Simulation summary

compound, symmetry, system, functional, result
tetragonal Ag₄Sn, "I4/m, No. 87", -, r²SCAN, D(E) averaged from about 0.4 eV below to about 0.4 eV above EF 0.287 states/eV per atom
tetragonal BaAgCuSb₂, "P4/nmm, No. 129", -, GAM, D(E) averaged from about 0.4 eV below to about 0.4 eV above EF 0.339 states/eV per atom
TiW2Al9, Fmmm, -, GGA-PBEsol, D(E) averaged from about 0.4 eV below to about 0.4 eV above EF 0.388 states/eV per atom; alloy formation enthalpy from the I4/mmm parent compounds TiAl₃ and WAl₃ -34.55 meV/atom
BaIr2Ga9, P6/mmm, -, GGA-PBEsol, D(E) averaged from about 0.4 eV below to about 0.4 eV above EF 0.204 states/eV per atom
tetragonal CoNiCuAl₃, "P4mm, No. 99", -, HSE12, D(E) averaged from about 0.4 eV below to about 0.4 eV above EF 0.235 states/eV per atom; spin polarisation near the Fermi level -26.11 %; highest spin moment of any atom 1.473 Bohr magnetons
tetragonal In₄NPAs₂, "P4̄2m, No. 111", "neutral As monovacancy, supercell of 32 atoms", GGA-PBEsol, D(E) averaged from about 0.4 eV below to about 0.4 eV above EF 0.240 states/eV per atom
BaPdGa, P63/mmc, -, GGA-PBEsol, D(E) averaged from about 0.4 eV below to about 0.4 eV above EF 0.756 states/eV per atom
tetragonal Y₂MnPt₃Ga₄, "P4̄m2, No. 115", "neutral Y monovacancy, supercell of 30 atoms", r²SCAN, D(E) averaged from about 0.4 eV below to about 0.4 eV above EF 0.523 states/eV per atom; spin polarisation near the Fermi level -6.50 %; total magnetization of the cell 9.598 Bohr magnetons; highest spin moment of any atom 3.631 Bohr magnetons